Computed values

Calculations on LaBiO₄ [C2/c] with mBJ yield a calculated energy gap of 2.24 eV.